r²SCAN predicts that an O atom (bonded to 2 In and 2 Ga; 3.23 Å from the defect) at interstitial H (charge -1; as H on metal; nearest metals Ga at 1.8 Å, In at 2.1 Å, In at 2.3 Å, In at 3.0 Å and Ga at 3.3 Å) in amorphous In-Ga oxide (In:Ga = 1:1) (remark: not checked against measurements; a learned potential made the glass; usually not the lowest form at this charge; without the cell's charged background, about 0.2 eV higher per unit of positive charge; with the core hole its sign may differ) has an initial-state ΔBE(O 1s) vs. the O mean in the defect-free film of 0.70 eV and an initial-state O 1s core-level shift (CLS) from the same atom's binding energy in the pristine structure of -0.14 eV.
binary-encounter-Bethe (BEB) theory on G0W0 levels//ωB97X-D3(BJ) predicts that gaseous Hf(NMe2)3(SMe) (name: tris(dimethylamido)(methanethiolato)hafnium) (remark: not checked against measurements) has a total cross section for ionization by electron impact at 70 eV of 39.0 Å², a total cross section for ionization by electron impact at 100 eV of 37.5 Å², a total cross section for ionization by electron impact at 200 eV of 29.3 Å², a total cross section for ionization by electron impact at 500 eV of 17.0 Å² and a total cross section for ionization by electron impact at 1000 eV of 10.2 Å².